Calculated properties

Within r2SCAN meta-GGA, HfTa2C3 in Immm (remark: doubtful: it includes the strain energy of another functional's geometry) is found to have a mixing enthalpy with respect to Fm3̄m TaC and Fm3̄m HfC of -33.31 meV per atom.